Calculated properties

When tetragonal Y2HfRh2 [P4/mbm, No. 127] is calculated with r2SCAN meta-GGA, the mean interband ε2 from 800 to 2500 nm is 43.